Simulation summary

the gas-phase dissociative electron attachment e⁻ + CoCp(N2) → Co(N2) + Cp⁻ was studied in B2GP-PLYP-D3(BJ)//ωB97X-D3(BJ) (remark: not checked against measurements; a ground state's spin is unsure), where its E<sub>th</sub> (thermochemical, 0 K) equals 2.08 eV.
Within ωB97M-V//ωB97X-D3(BJ), the gas-phase ion-pair formation e⁻ + AlHMe → AlMe⁺ + H⁻ + e⁻ (remark: not checked against measurements) is found to have an E<sub>th</sub> (thermochemical, 0 K) of 8.81 eV.
the dissociative attachment process e + SiCl<sub>2</sub>(PH<sub>3</sub>) → Cl + SiCl(PH<sub>3</sub>)⁻ in the gas phase was studied in ωB97M-V//ωB97X-D3(BJ) (remark: not checked against measurements; a ground state's spin is unsure), where its E<sub>th</sub> (thermochemical, 0 K) equals 3.42 eV.
Within ωB97M-V//ωB97X-D3(BJ), the gas-phase ion-pair formation e⁻ + IrCp(NH3) → Ir(NH3)⁺ + Cp⁻ + e⁻ (remark: not checked against measurements) is found to have an E<sub>th</sub> (thermochemical, 0 K) of 8.44 eV.
Within PBE0-D3(BJ)//ωB97X-D3(BJ), the gas-phase ion-pair formation e⁻ + CrBr3 → CrBr2⁺ + Br⁻ + e⁻ (remark: not checked against measurements) is found to have an E<sub>th</sub> (thermochemical, 0 K) of 8.39 eV.
Within r2SCAN-D4//ωB97X-D3(BJ), the gas-phase dissociative ionization e⁻ + SOI2 → SI2⁺ + O + 2 e⁻ (remark: not checked against measurements) is found to have an E<sub>th</sub> (thermochemical, 0 K) of 12.65 eV.
the gas-phase dissociative ionization e⁻ + Ta(NtBu)(NMe2)2 → Ta(NtBu)(NMe2)⁺ + NMe2 + 2 e⁻ was studied in r2SCAN-D4//ωB97X-D3(BJ) (remark: not checked against measurements), where its E<sub>th</sub> (thermochemical, 0 K) equals 9.73 eV.
Within B2GP-PLYP-D3(BJ)//ωB97X-D3(BJ), the gas-phase dissociative ionization e⁻ + InMeBr2 → InBr2 + CH3⁺ + 2 e⁻ (remark: not checked against measurements) is found to have an E<sub>th</sub> (thermochemical, 0 K) of 12.30 eV.
the gas-phase ion-pair formation e⁻ + MoCp → Mo⁺ + Cp⁻ + e⁻ was studied in r2SCAN-D4//ωB97X-D3(BJ) (remark: not checked against measurements), where its E<sub>th</sub> (thermochemical, 0 K) equals 7.88 eV.
the gas-phase dissociative ionization e⁻ + MgCl(NHtBu) → Mg(NHtBu)⁺ (rearranged) + Cl + 2 e⁻ was studied in ωB97M-V//ωB97X-D3(BJ) (remark: not checked against measurements), where its E<sub>th</sub> (thermochemical, 0 K) equals 11.48 eV.
the gas-phase dissociative electron attachment e⁻ + HfMeCl → HfCl + CH3⁻ was studied in r2SCAN-D4//ωB97X-D3(BJ) (remark: not checked against measurements), where its E<sub>th</sub> (thermochemical, 0 K) equals 3.22 eV.
the gas-phase ion-pair formation e⁻ + Te(iPr)2 → Te(iPr)⁻ + iPr⁺ + e⁻ was studied in CCSD(T)//ωB97X-D3(BJ) (remark: not checked against measurements), where its E<sub>th</sub> (thermochemical, 0 K) equals 7.73 eV.
Within r2SCAN-D4//ωB97X-D3(BJ), the gas-phase dissociative ionization e⁻ + AlF3(NCMe) → AlF2(NCMe) + F⁺ + 2 e⁻ (NCMe: acetonitrile) (remark: not checked against measurements) is found to have an E<sub>th</sub> (thermochemical, 0 K) of 24.51 eV.
Within r2SCAN-D4//ωB97X-D3(BJ), the gas-phase dissociative ionization e⁻ + AsH(OMe) → As(OMe) + H⁺ + 2 e⁻ (remark: not checked against measurements) is found to have an E<sub>th</sub> (thermochemical, 0 K) of 16.44 eV.
Within ωB97M-V//ωB97X-D3(BJ), the gas-phase dissociative electron attachment e⁻ + TiCl2(NMe2)2 → TiCl(NMe2)2⁻ + Cl (remark: not checked against measurements; a ground state's spin is unsure) is found to have an E<sub>th</sub> (thermochemical, 0 K) of 3.75 eV.
the capture of a free electron by vapor-phase AlH<sub>3</sub>(AsH<sub>3</sub>) with dissociation to AlH<sub>3</sub>⁻ + AsH<sub>3</sub> was studied in CCSD(T)//ωB97X-D3(BJ) (remark: not checked against measurements), where its E<sub>th</sub> (thermochemical, 0 K) equals 0.05 eV.
Within ωB97M-V//ωB97X-D3(BJ), the gas-phase ion-pair formation e⁻ + InF3(py) → InF3⁻ + pyridine⁺ + e⁻ (py: pyridine) (remark: not checked against measurements) is found to have an E<sub>th</sub> (thermochemical, 0 K) of 8.24 eV.
Within r2SCAN-D4//ωB97X-D3(BJ), the gas-phase dissociative ionization e⁻ + ZrF4(NHMe2) → ZrF4 + HNMe2⁺ + 2 e⁻ (remark: not checked against measurements) is found to have an E<sub>th</sub> (thermochemical, 0 K) of 9.05 eV.
Within ωB97M-V//ωB97X-D3(BJ), the capture of a free electron by vapor-phase B(NCO)<sub>3</sub> with dissociation to B(NCO)<sub>2</sub>⁻ + NCO (remark: not checked against measurements) is found to have an E<sub>th</sub> (thermochemical, 0 K) of 4.43 eV.
dissociative ionization of gaseous GaBr<sub>3</sub>(CO) into GaBr<sub>2</sub>(CO) + Br⁺ + 2 e⁻ by electron impact was studied in ωB97M-V//ωB97X-D3(BJ) (remark: not checked against measurements), where its E<sub>th</sub> (thermochemical, 0 K) equals 15.22 eV.
Within B2GP-PLYP-D3(BJ)//ωB97X-D3(BJ), dissociative ionization of gaseous SbO<sub>2</sub>Cl into SbO<sub>2</sub> + Cl⁺ + 2 e⁻ by electron impact (remark: not checked against measurements) is found to have an E<sub>th</sub> (thermochemical, 0 K) of 15.49 eV.
Within PBE0-D3(BJ)//ωB97X-D3(BJ), dissociative ionization of gaseous GeClI<sub>2</sub> into GeClI + I⁺ + 2 e⁻ by electron impact (remark: not checked against measurements) is found to have an E<sub>th</sub> (thermochemical, 0 K) of 11.46 eV.
the gas-phase dissociative ionization e⁻ + BCl2(NMe3) → BCl(NMe3) + Cl⁺ + 2 e⁻ was studied in ωB97M-V//ωB97X-D3(BJ) (remark: not checked against measurements), where its E<sub>th</sub> (thermochemical, 0 K) equals 17.29 eV.
Within ωB97M-V//ωB97X-D3(BJ), the gas-phase electron-impact dissociative ionization e + CoCl(CO) → CoCl⁺ + CO + 2e (remark: not checked against measurements) is found to have an E<sub>th</sub> (thermochemical, 0 K) of 10.31 eV.